DFT results

amorphous In-Zn oxide (In:Zn = 1:1), O atom (bonded to 2 In and 1 Zn; 2.74 Å from the defect) at an O vacancy holding two H (charge 0; as two H on metals; the missing O was bonded to 4 In; nearest metals In at 2.1 Å, In at 2.1 Å, In at 2.3 Å, In at 2.5 Å and In at 3.5 Å) by r2SCAN meta-GGA (remark: such values missed their lab check; a learned potential made the glass; includes a lasting rearrangement of the glass) => NQCC C_Q for ¹⁷O 5.37 MHz, EFG asymmetry parameter η 0.25
amorphous InGaZnO4, O atom (bonded to 2 Ga and 1 Zn; 2.81 Å from the defect) at an O vacancy holding one H (charge +1; as H on metal; the missing O was bonded to 1 In and 3 Ga; nearest metals Ga at 2.0 Å, Ga at 2.3 Å, Ga at 2.4 Å, In at 2.5 Å and Ga at 3.7 Å) by LAK on r2SCAN geometries (remark: such values missed their lab check; a learned potential made the glass) => NQCC C_Q for ¹⁷O 5.01 MHz
amorphous multicomponent oxide with In, Ga and Zn cations in a mole ratio of 1:4:1, O atom (bonded to 2 Ga and 1 Zn at 1.80 to 1.99 Å), non-defective cell, melt-quench realization 1 by HSE06 on r2SCAN geometries (remark: such values missed their lab check; a learned potential made the glass) => NQCC C_Q for ¹⁷O 4.93 MHz
amorphous ternary oxide containing indium and zinc in a mole ratio of 1 to 3, O atom (bonded to 1 In and 3 Zn; 2.75 Å from the defect) at an O vacancy holding one H (charge +1; as H on metal; the missing O was bonded to 1 In and 3 Zn; nearest metals In at 1.9 Å, Zn at 2.0 Å, Zn at 2.0 Å, Zn at 2.3 Å and Zn at 3.4 Å) by LAK on r2SCAN geometries (remark: such values missed their lab check; a learned potential made the glass; includes a lasting rearrangement of the glass) => NQCC C_Q for ¹⁷O 3.86 MHz
amorphous multicomponent oxide with In, Ga and Zn cations in a mole ratio of 1:1:2, O atom (bonded to 1 In, 1 Ga and 1 Zn; 2.28 Å from the defect) at interstitial H (charge -1; as a hydroxyl; nearest metals Zn at 2.5 Å, In at 2.6 Å, Zn at 2.6 Å, Zn at 2.9 Å and Zn at 3.0 Å) by r2SCAN meta-GGA (remark: such values missed their lab check; a learned potential made the glass; it may ionize in a larger cell; metals trap two of the electrons, and in HSE06 such forms are almost never as stable as charge +1; includes a lasting rearrangement of the glass) => NQCC C_Q for ¹⁷O 4.94 MHz, EFG asymmetry parameter η 0.07
amorphous multicomponent oxide with In, Ga and Zn cations in a mole ratio of 1:3:6, O atom (bonded to 2 In, 1 Ga and 1 Zn; 3.03 Å from the defect) at an O vacancy holding one H (charge +1; as H on metal; the missing O was bonded to 1 In, 2 Ga and 1 Zn; nearest metals Ga at 1.8 Å, Zn at 1.9 Å, In at 2.6 Å, Ga at 2.9 Å and Ga at 3.3 Å) by r2SCAN meta-GGA (remark: such values missed their lab check; a learned potential made the glass; includes a lasting rearrangement of the glass; the sign means little, as η is near 1) => NQCC C_Q for ¹⁷O 4.17 MHz, EFG asymmetry parameter η 0.97
amorphous multicomponent oxide with In, Ga and Zn cations in a mole ratio of 3:2:1, O atom (bonded to 1 In, 1 Ga and 2 Zn; 3.16 Å from the defect) at interstitial H (charge +1; as a hydroxyl; nearest metals In at 2.5 Å, In at 2.7 Å, In at 2.7 Å, In at 2.9 Å and Ga at 2.9 Å) by HSE06 on r2SCAN geometries (remark: such values missed their lab check; a learned potential made the glass) => NQCC C_Q for ¹⁷O -2.54 MHz
amorphous In-Ga-Zn oxide (In:Ga:Zn = 2:1:1), O atom (bonded to 2 In and 1 Ga; to 2 In, 1 Ga and 1 Zn without the defect; 4.00 Å from the defect) at an O vacancy holding one H (charge +1; as H on metal; the missing O was bonded to 3 In and 1 Zn; nearest metals In at 1.9 Å, In at 2.2 Å, In at 2.3 Å, Ga at 3.5 Å and Zn at 3.5 Å) by LAK on r2SCAN geometries (remark: such values missed their lab check; a learned potential made the glass; includes a lasting rearrangement of the glass; the sign means little, as η is near 1) => NQCC C_Q for ¹⁷O -2.96 MHz
non-crystalline In2O3, O atom (bonded to 4 In; 2.84 Å from the defect) at interstitial H (charge -1; as H on metal; nearest metals In at 1.8 Å, In at 2.0 Å, In at 2.2 Å, In at 3.0 Å and In at 3.4 Å) by r2SCAN meta-GGA (remark: such values missed their lab check; a learned potential made the glass; usually not the lowest form at this charge; includes a lasting rearrangement of the glass) => NQCC C_Q for ¹⁷O 3.08 MHz, EFG asymmetry parameter η 0.69
amorphous multicomponent oxide with In, Ga and Zn cations in a mole ratio of 3:1:2, O atom (bonded to 1 In and 2 Zn at 1.91 to 2.07 Å), non-defective cell, melt-quench realization 5 by HSE06 on r2SCAN geometries (remark: such values missed their lab check; a learned potential made the glass) => NQCC C_Q for ¹⁷O 4.50 MHz
amorphous In-Ga-Zn oxide (In:Ga:Zn = 3:1:1), O atom (bonded to 1 In, 1 Ga and 1 Zn; 2.53 Å from the defect) at an O vacancy (charge +2; the missing O was bonded to 1 In and 2 Ga; nearest metals Ga at 2.0 Å, In at 2.1 Å, Ga at 2.3 Å, Zn at 2.7 Å and In at 3.4 Å) by LAK on r2SCAN geometries (remark: such values missed their lab check; a learned potential made the glass; the sign means little, as η is near 1) => NQCC C_Q for ¹⁷O -3.41 MHz
amorphous multicomponent oxide with In, Ga and Zn cations in a mole ratio of 5:1:3, O atom (bonded to 1 In, 1 Ga and 1 Zn; 2.84 Å from the defect) at an O vacancy holding one H (charge +1; as H on metal; the missing O was bonded to 2 In, 1 Ga and 1 Zn; nearest metals Ga at 2.0 Å, In at 2.3 Å, In at 2.5 Å, Zn at 2.5 Å and In at 3.4 Å) by r2SCAN meta-GGA (remark: such values missed their lab check; a learned potential made the glass) => NQCC C_Q for ¹⁷O 4.94 MHz, EFG asymmetry parameter η 0.22
amorphous In-Ga oxide (In:Ga = 1:1), O atom (bonded to 1 In and 2 Ga; 3.99 Å from the defect) at an O vacancy (charge 0; the missing O was bonded to 3 In; nearest metals In at 1.8 Å, In at 2.0 Å, In at 2.0 Å, Ga at 3.2 Å and In at 3.6 Å) by r2SCAN meta-GGA (remark: such values missed their lab check; a learned potential made the glass) => NQCC C_Q for ¹⁷O 6.14 MHz, EFG asymmetry parameter η 0.42
non-crystalline Ga2O3, O atom (bonded to 3 Ga; 3.30 Å from the defect) at an O vacancy (charge 0; the missing O was bonded to 3 Ga; nearest metals Ga at 1.4 Å, Ga at 1.6 Å, Ga at 2.1 Å, Ga at 3.0 Å and Ga at 3.4 Å) by r2SCAN meta-GGA (remark: such values missed their lab check; a learned potential made the glass) => NQCC C_Q for ¹⁷O 6.22 MHz, EFG asymmetry parameter η 0.35
amorphous multicomponent oxide with In, Ga and Zn cations in a mole ratio of 10:1:1, O atom (bonded to 4 In; 3.43 Å from the defect) at an O vacancy (charge +2; the missing O was bonded to 3 In and 1 Zn; nearest metals Zn at 2.3 Å, In at 2.3 Å, In at 2.4 Å, In at 2.7 Å and Zn at 3.1 Å) by HSE06 on r2SCAN geometries (remark: such values missed their lab check; a learned potential made the glass; the sign means little, as η is near 1) => NQCC C_Q for ¹⁷O -1.54 MHz
amorphous ternary oxide containing indium and zinc in a mole ratio of 1 to 5, O atom (bonded to 1 In and 3 Zn; 2.83 Å from the defect) at an O vacancy (charge +2; the missing O was bonded to 4 Zn; nearest metals Zn at 1.7 Å, Zn at 2.1 Å, Zn at 2.9 Å, Zn at 2.9 Å and Zn at 3.0 Å) by r2SCAN meta-GGA (remark: such values missed their lab check; a learned potential made the glass) => NQCC C_Q for ¹⁷O 4.03 MHz, EFG asymmetry parameter η 0.89